Calculated properties

Calculations on single Zn atom on a freestanding h-BN monolayer with a tetravacancy made by removing one boron atom and its three nearest neighbours with rev-vdW-DF2 on r2SCAN+rVV10 geometries (remark: the same calculation in r2SCAN+rVV10 missed its lab check) yield a maximum binding energy over all sites, relative to the free atom (positive = bound) of 0.12 eV, a transition-state energy for penetration relative to the free atom of 2.17 eV, an energy at the global minimum site vs. adatom on the pristine sheet of 0.00 eV and a transition-state energy for passing through the sheet, relative to an adatom on the pristine sheet of 2.29 eV.